Formula  Case  Functional  Remark  Short lattice constant of the pseudocubic cell [Å]  Second-longest pseudocubic lattice parameter [Å]  Longest pseudocubic lattice constant [Å]
Ce-doped m-ZrO$_2$ (P21/c), 12.5 cat% Ce  coherent with the (111) plane of the polar phase at +2% biaxial strain, in its own most stable orientation, one SQS supercell (Zr$_{28}$Ce$_4$O$_{64}$)  DFT-LDA  not checked against measurements  4.988  5.108  5.338